Calculated properties

According to LC-ωPBE-D3(BJ)/SMD//B3LYP-D4, Si-O bond breaking by H$_{2}$F$_{3}$⁻ in the water-solvated Si(OSiH$_{3}$)(CH$_{3}$)$_{2}$-OSiH$_{3}$ cluster model of a low-permittivity organosilicate (3 further explicit waters, etchant at 1 mol/L, associative path) (remark: this method missed its lab check; a lower path may exist) has a Gibbs free energy barrier at 25 °C (largest rise from the reactants or any preceding minimum) of 78.2 kJ/mol and a log10 of the Eyring rate constant per bond (s⁻¹) at 25 °C and 1 M etchant of -0.9.
At the ωB97M-V//ωB97X-D3(BJ) level, the gas-phase dissociative ionization e⁻ + Mg(EtCp)(OH) → Mg(EtCp)⁺ + OH + 2 e⁻ (remark: not checked against measurements) shows a thermodynamic threshold (T = 0 K) of 11.01 eV.
At the HSE level, the Cu$_\text{La}$ defect in hexagonal La$_{2}$O$_{3}$ [P$\bar{3}$m1] (charge +1, spin 1/2, about C1 symmetry, nucleus: La with 7 O at 2.26 to 2.80 Å, 2.75 Å from the atom with the most spin) (remark: a lower, rearranged state exists; the isotropic part lacks core polarization) shows a smallest-magnitude principal value of the ¹³⁹La hyperfine tensor of -10.9 MHz, a middle eigenvalue of the ¹³⁹La hyperfine interaction tensor (ordered by absolute value) of -12.6 MHz and a largest-magnitude principal value of the ¹³⁹La hyperfine tensor of -16.3 MHz.
According to r2SCAN-D4/SMD//B3LYP-D4 with no outer waters and a literature proton hydration energy, [In(C$_{2}$HO$_{4}$)(H$_{2}$O)$_{5}$]²⁺ = [In(C$_{2}$O$_{4}$)(H$_{2}$O)$_{4}$]⁺ + H$_{2}$O + H⁺ (aqueous) (ligand, in any protonation state: oxalate) (remark: the same calculation in ωB97M-V/SMD missed its lab check; the method's mean absolute error on like measurements is 4.0 log units) has a pKa (25 °C) of -5.0.
At the PBEsol on HSE06 geometries level, the Ga$_\text{Hf}$-Ti$_\text{Hf}$ complex in HfZrO$_{4}$ [Pc] (polar orthorhombic phase, Hf and Zr in alternate (001) planes, charge 0, spin 1/2, about C1 symmetry) (remark: a lower, rearranged state exists) shows a N↑ − N↓ summed over all Ga atoms of 0.00 electrons, a N↑ − N↓ summed over all Hf atoms of 0.00 electrons, a N↑ − N↓ summed over all O atoms of 1.03 electrons, a N↑ − N↓ summed over all Ti atoms of -0.02 electrons and a N↑ − N↓ summed over all Zr atoms of -0.01 electrons.
At the r2SCAN+rVV10 level, the band of the antisymmetric As-H stretch of AsH2 bonded to Si (one mode per cell) at the reacting site after the step AsH3(g) → AsH2* + H* (at the two atoms of one dimer (bare Si and bare Si)) on bare Si$_{0.75}$Ge$_{0.25}$(001)-2×1 (2.4 nm² cell) (remark: the product may have lower forms) shows a band position (harmonic approximation) of 2147 cm-1, a Morse-estimated fundamental ν$_{01}$ of 2066 cm-1 and a harmonic freq. (deuterated, H → D) of 1529 cm-1.
According to LAK on r2SCAN geometries, Zn2SnO4 (P4122) with Ge on 12.5% of the Zn sites (3.1×10²¹ cm⁻³) (periodic array of neutral dopants, site beside 4 O, at the undoped r2SCAN lattice, site symmetry 2, no spin-orbit coupling) (remark: not checked against measurements; another form is close in energy, and other methods may prefer it) has a computed E$_{g}$ between filled and empty bands (doped supercell, sampled k-points) of 0.804 eV.
According to HSE06-D3(BJ) on r2SCAN+rVV10 geometries, a parallel bilayer of GaSe-type AlSe on PtSe2 sliding from AbC AbbA to AbC BccB stacking (sites lettered from the bottom, anions in capitals, strained to a common lattice) (remark: not checked against measurements) has a change in the electrostatic potential rise from the vacuum below to the vacuum above of -82.7 mV and a magnitude of ΔP_2D/2 on switching (out-of-plane dipole per unit area) of 0.366 pC/m.